Computed values

clean Mo(110) surface versus an a-SiO₂ surface with 4.1 OH groups per nm², initial uptake of Mo(CO)6 after the inhibitor butylamine (100 Pa; a full layer wherever it stays), precursor partial pressure 10 Pa | transition-state theory on r2SCAN+rVV10 (no better than guessing on published processes) (remark: this method missed its lab check on sticking probabilities; first steps on ideal surfaces, not a film's selectivity; one patch of a glass that a learned potential made; the slab has a lower form; this approach missed its lab check on selectivity) | lg of the substrate-to-substrate uptake rate ratio, Mo(110) divided by SiO₂, T = 150 °C: -28.4
Ti at the Rh/TiN coincidence interface (Rh(111) ∥ TiN(111), Ti-terminated), A = 1.00 nm² per solute, coincidence lattice of 16:13 surface meshes, azimuthal rotation 13.9°, TiN strained by -0.4% and -0.4% | PBEsol (remark: the same calculation in r2SCAN missed its lab check; an idealized interface, with no sites tried inside the TiN; the conductor would break within itself first) | ΔW_sep per solute atom (Rice-Wang), solute on the Rh fracture surface, negative for embrittlement: -0.40 eV
clean W(110), reaction Mo(NMe2)4 → C8H23MoN4* + H* (by C-H scission; Mo(NMe2)4 = tetrakis(dimethylamido)molybdenum) at a full inhibitor layer of bis(dimethylamino)dimethylsilane (bound by SiMe2(NMe2)2 → SiC4H12N* + C2H6N*; 1.3 per nm²), 1.48 nm² supercell, gas pressure 10 Pa | transition-state theory on rev-vdW-DF2//r2SCAN+rVV10 (remark: not checked against measurements; assumes that the H is carried off; with estimated vibrations) | log10 of the site-normalized net reaction rate in s⁻¹ at 150 °C, with competing channels neglected: -19.3 | log10 of the site-normalized net reaction rate in s⁻¹ at 250 °C, with competing channels neglected: -16.8 | log10 of the site-normalized net reaction rate in s⁻¹ at 350 °C, with competing channels neglected: -15.1
non-crystalline SiBCN with 8 atom % H (represented by Si₂₈B₂₄N₅₄C₈H₁₀), reaction Si-N + HF → Si-F + H-N of one molecule with one Si-N bond, one representative bond of length 1.74 Å between the attacked Si (bound to 4 N) and the departing N (bound to 1 B and 2 Si, at 116° and 121° to the bond) | r2SCAN+rVV10 (remark: not checked against measurements; the glass is a bond-switching model; other bonds change too; this glass's gap and easiest reactions may be those of defects) | E(pre-reaction complex) − E(empty glass) − E(free molecule): 0.08 eV
Cl_O in amorphous In-Zn oxide (In:Zn = 2:1), O site, originally CN = 4 with r(O–In) = 2.13, 2.17, 2.18, 2.24 Å | r2SCAN (remark: a learned potential made the glass; not checked against measurements; one site in one model) | energy of reaction of ½Cl₂ with the oxygen vacancy of charge +2 to give a filled site of charge +1 (Fermi level at the bottom of the conduction band, negative if energetically favourable): -0.52 eV
Cl⁻ production by DEA to gas-phase GeCl₃(NiPr₂) with GeCl₂(NiPr₂) as the neutral fragment | B2GP-PLYP-D3(BJ)//ωB97X-D3(BJ) (remark: not checked against measurements) | thermochemical threshold E_th(0 K): 0.25 eV
Al₂O₃(0001) (α phase, clean surface), Al atom (in CH3Al; bonded to C, and to 3 O of the surface) of reacted AlMe3 (split into CH3Al (on O) and 2 × CH3 (on Al)), adsorbed at an areal density of 0.73/nm² | HSE06 ΔSCF on r2SCAN+rVV10 geometries (remark: not checked against measurements; other products may be lower) | Al 2p3/2 binding energy shift relative to Al bonded to 3 C in gas-phase trimethylaluminum: -0.50 eV
wurtzite ZnO with Mg on 33.3% of the cation sites, (0001) film at +1% biaxial strain, one quasi-random Zn32Mg16O48 cell | LDA (remark: not checked against measurements) | longitudinal bulk acoustic wave velocity along the c axis, open circuit: 6.65 km s⁻¹
β-Si₃N₄, N vacancy (VN), 3-coordinate N site, mean N–Si bond length 1.73 Å, spin-only moments 0 μB (charge +1) and 1 μB (charge 0) | DD-r2SCAN (remark: such values missed their lab check) | relaxation energy in charge state +1, from the equilibrium geometry of charge state 0: 1.06 eV | Huang–Rhys factor for lattice relaxation after the charge-state change 0 → +1, evaluated in charge state +1: 26 | ħω_eff, charge state q = +1, along the +1/0 configuration coordinate: 35 meV | relaxation energy in charge state 0, from the equilibrium geometry of charge state +1: 1.18 eV | Huang–Rhys factor for lattice relaxation after the charge-state change +1 → 0, evaluated in charge state 0: 25 | ħω_eff, charge state q = 0, along the +1/0 configuration coordinate: 42 meV
copper (111) surface, bare before adsorption, with 18.2 × 10¹⁴ Br atoms/cm² adsorbed, reaction HBr(g) → Br(surface) + 1/2 H2(g), 0.66 nm² supercell | r2SCAN+rVV10 (remark: this method missed its lab check; a rebuilt layer, which a real surface needn't reach) | mean reaction energy between zero coverage and this coverage: -0.64 eV
AlAs (space group F-43m), coherent twin boundary on (111), a rotation twin | HSE06 on r2SCAN geometries | change in electron potential energy across the fault in the direction of the cation face: 0.026 eV
InGaZnO₄ quenched into the amorphous state at 3 K ps⁻¹, In atom (neighbours O at 2.17, 2.17, 2.19, 2.24, 2.28 and 2.31 Å; nearest metal Ga at 3.14 Å; 3.12 Å from the defect) at interstitial H (charge +1; as a hydroxyl; nearest metals Ga at 2.3 Å, In at 2.5 Å, In at 2.8 Å, In at 3.1 Å and Zn at 3.2 Å) | LAK ΔSCF on r2SCAN geometries (remark: not checked against measurements; a learned potential made the glass; without the cell's charged background, about 0.2 eV higher per unit of positive charge) | E_B(In 3d) − ⟨E_B(In 3d, defect-free film)⟩: 0.29 eV
OH-terminated amorphous HfO₂ (6.7 OH nm⁻²), reaction O-H* + HfCp(NMe2)3 → O-Hf(C5H5)(NMe2)2* + HNMe2 (HfCp(NMe2)3 = (cyclopentadienyl)tris(dimethylamido)hafnium) at a full inhibitor layer of bis(dimethylamino)dimethylsilane (bound by SiMe2(NMe2)2 + H* → SiC4H12N* + C2H7N; 1.7 per nm²), 1.19 nm² supercell, gas pressure 10 Pa | transition-state theory on ωB97M-V//r2SCAN+rVV10 (remark: not checked against measurements; one patch of a glass that a learned potential made; with estimated vibrations) | Arrhenius activation energy of the reaction from the adsorbed state at 250 °C: 1.65 eV | decadic logarithm of the rate coefficient in s⁻¹ for reaction out of the adsorbed state at 250 °C: -7.8 | decadic logarithm of the reaction probability per incident molecule at 250 °C: -19.0
C15 TaV₂, crystal structure from r2SCAN | PBEsol + Boltzmann transport with a constant mean free path (remark: not checked against measurements) | transverse Lorentz-force magnetoresistance Δρ/ρ (mean over three axes, B × MFP = 100 T nm): 2.3 % | transverse Lorentz-force magnetoresistance Δρ/ρ (mean over three axes, B × MFP = 1000 T nm): 48 % | orbital LMR at B × MFP = 100 T nm (mean of three axes): 1.1 % | orbital LMR at B × MFP = 1000 T nm (mean of three axes): 18 %
Pt adatom on freestanding monolayer 1T-PtSe₂ | r2SCAN+rVV10 (remark: not checked against measurements) | formation enthalpy of the neutral defect with respect to fcc Pt: 2.54 eV | formation energy of the neutral defect under Pt-rich conditions: 2.54 eV | formation energy of the neutral defect under Se-rich conditions: 3.60 eV
clean Ru(0001) surface versus an a-SiO₂ surface with 4.1 OH groups per nm², initial uptake of tetrakis(dimethylamido)titanium after the inhibitor bis(dimethylamino)dimethylsilane (100 Pa; a layer with a one-molecule gap in each cell wherever it stays), precursor partial pressure 10 Pa | transition-state theory on optB88-vdW//r2SCAN+rVV10 (no better than guessing on published processes) (remark: r2SCAN+rVV10 missed its lab check on sticking probabilities; first steps on ideal surfaces, not a film's selectivity; one patch of a glass that a learned potential made; the slab has a lower form; this approach missed its lab check on selectivity; uptake on Ru(0001) may be too high; uptake on SiO2 may be too high) | lg of the substrate-to-substrate uptake rate ratio, Ru(0001) divided by SiO₂, T = 150 °C: -2.2 | lg of the substrate-to-substrate uptake rate ratio, Ru(0001) divided by SiO₂, T = 250 °C: -3.8 | lg of the substrate-to-substrate uptake rate ratio, Ru(0001) divided by SiO₂, T = 350 °C: -4.7
cubic Al3 Sc1 (space group Pm-3m, no. 221), (110) facet, outer planes as cut: AlSc/Al2/AlSc/Al2 at depths of 0.0/1.4/2.9/4.3 Å | rev-vdW-DF2 (remark: not checked against measurements) | work function φ: 3.83 eV
4H-SiC (space group P6₃mc, no. 186), As–vacancy complex (AsSi–VC), 4H polytype, charge 0, spin 1/2, on the hexagonal site of Si and the quasi-cubic site of C, about Cs symmetry, nucleus: C with 4 Si at 1.88 to 1.89 Å, 1.88 Å from the atom with the most spin | PBEsol on HSE06 geometries | isotropic ¹³C hyperfine coupling constant: 30.3 MHz | ¹³C anisotropic hyperfine parameter b (A∥ = a + 2b): 3.73 MHz | site spin magnetisation (Voronoi-cell integration): 0.044 electrons
β-Ga₂O₃ (space group C2/m, no. 12), O–O complex (Oᵢ–Oᵢ), charge -1, spin 1/2, about Ci symmetry, nucleus: O with 4 Ga at 1.98 to 2.13 Å, 2.34 Å from the atom with the most spin, mean of 2 alike | HSE06 (remark: this charge is never the stable one) | ¹⁷O isotropic hyperfine coupling constant: -16.1 MHz | uniaxial hyperfine constant b of the oxygen-17 nucleus (A∥ = a + 2b): -6.58 MHz | ¹⁷O quadrupole coupling constant: -1.36 MHz | EFG asymmetry parameter η: 0.48 | site spin magnetisation (Voronoi-cell integration): 0.035 electrons | s-orbital spin population in the atom's PAW sphere: 0.002 electrons
a-InGaZnO (In:Ga:Zn = 1:3:6), Ga atom (bonded to 4 O at 1.85 to 1.90 Å), no defects, quench #4 | r2SCAN (remark: such values missed their lab check; a learned potential made the glass) | ⁷¹Ga quadrupole coupling constant (C_Q): 22.8 MHz | EFG asymmetry parameter η: 0.16
amorphous In-Ga-Zn oxide (In:Ga:Zn = 5:1:3), O atom (bonded to 1 In, 1 Ga and 2 Zn; 3.62 Å from the defect) at an O vacancy holding two H (charge 0; as two H on metals; the missing O was bonded to 3 In and 1 Zn; nearest metals In at 2.0 Å, In at 2.5 Å, Zn at 2.5 Å, In at 2.7 Å and In at 2.8 Å) | r2SCAN (remark: such values missed their lab check; a learned potential made the glass; includes a lasting rearrangement of the glass) | ¹⁷O quadrupole coupling C_Q (eQV_zz/h): 2.30 MHz | EFG asymmetry parameter η: 0.77
amorphous SiO₂ with a surface OH density of 4.1 nm⁻², C atom (in a molecule with no bond to the surface; bonded to H, 2 C and Ru; one of 10 alike) of intact adsorbed RuCp2, adsorbed at an areal density of 0.69/nm² | HSE06 ΔSCF on r2SCAN+rVV10 geometries (remark: not checked against measurements; one small patch, and a learned potential made the glass; the surface is metastable, as it has a lower form) | core-level C 1s binding-energy shift (relative to C bonded to H, 2 C and Ru in gaseous RuCp2): 0.19 eV
Mo(CH₂CHCH₂)₄(g) + 6 O₂(g) → Mo(s) + 12 CO(g) + 10 H₂(g) | r2SCAN+rVV10//rev-vdW-DF2 (remark: this method missed its lab check, putting depositions too far uphill) | electronic energy change of the reaction, ΔE: -7.80 eV | reaction free energy at 200 °C with each gas at 1 bar: -20.54 eV | reaction free energy at 300 °C with each gas at 1 bar: -22.70 eV | reaction free energy at 400 °C with each gas at 1 bar: -24.87 eV
SiCl4 adsorbed on bare AlN(10-10), coverage 1.08 per nm², reacted: split into SiCl3 (on Al and N) and Cl (on Al), 1 Si-Cl bond opened | RPBE-D3//r2SCAN+rVV10 (remark: not checked against measurements; other products may be lower) | reactive adsorption energy from the gas (negative if exothermic): -3.30 eV